Simulation summary

Task: estimate the GW (G0W0@r2SCAN) result for La3AgO6 (P2/m).
Answer: theoretical band gap E_g 2.70 eV

Q: What does DSH give for C₅H₃BrN₂Se₂ (P1, no. 1) (4 GPa)?
A: The theoretical band gap E_g is 3.60 eV.

Q: What does HSE06 give for NSi (Pnnm, no. 58) (8 GPa)?
A: The theoretical band gap E_g is 2.66 eV.

Task: estimate the rev-vdW-DF2 result for HfSe₄Ta (P3̄m1, no. 164) ((0001) in-plane biaxial strain of +1.5%).
Answer: theoretical band gap E_g 0.00 eV